Computed values

Task: estimate the HSE06 result for RhMo (P-6m2).
Answer: volume 14.3 Å³ per atom